First-principles data

At the PBEsol level, La11AgAl6B60 (P4/mmm, #123) shows a shear modulus of 115 GPa and a Young's modulus of 278 GPa.

At the r2SCAN level, Cr3Si-type Ta3Si shows a shear modulus of 85 GPa and a Young's modulus of 225 GPa.

According to r2SCAN, ZrPdSn (F-43m) has a shear modulus of 62 GPa and a Young's modulus of 160 GPa.

According to r2SCAN, Li2GaAlSi4As8 (P-4, #81) has a shear modulus of 39 GPa and a Young's modulus of 97 GPa.

According to r2SCAN, NiIrP6 (Pmmn, #59) has a shear modulus of 101 GPa and a Young's modulus of 247 GPa.

According to r2SCAN, Na2Zn3O4 (C2/c) has a shear modulus of 33 GPa and a Young's modulus of 85 GPa.

At the r2SCAN level, NaSrPd4Si4 (P4mm, #99) shows a shear modulus of 27 GPa and a Young's modulus of 75 GPa.

According to PBEsol, Fe3Co3B2Sb (P42/mcm, #132) has a shear modulus of 71 GPa and a Young's modulus of 185 GPa.

According to r2SCAN, CaSc2S4 (Pnma) has a shear modulus of 41 GPa and a Young's modulus of 104 GPa.

According to r2SCAN, Au2TiAl (Fm-3m, #225) has a shear modulus of 28 GPa and a Young's modulus of 81 GPa.

According to r²SCAN+U, Mg4MnGe3O12 (R-3, #148) has a shear modulus of 107 GPa and a Young's modulus of 269 GPa.

According to r²SCAN+rVV10, Zn3GaAl5Se10S2 (C2, #5) has a shear modulus of 29 GPa and a Young's modulus of 72 GPa.